Calculated properties

Crystal & Symmetry & Theory & Result & experiment \\
\hline
CsIn(AsO4)F & Pna21, no. 33 & HSEsol & net spin moment 0.00 μB per atom & - \\
LiBO2 & I-42d, no. 122 & r2SCAN & density 2.90 g cm⁻³; formation energy ΔE_cp relative to the most competing phases -25 meV per atom; atomization energy per atom 5.92 eV/atom & LiBO2 (P21/c): density = 2.18 g/cm³ \\
Na3MoO5 & I4/mmm, no. 139 & HSE06 & computed band gap 3.32 eV & - \\
Sr2YAlO5 & Fmmm, no. 69 & r2SCAN & E_f -3.32 eV/atom & - \\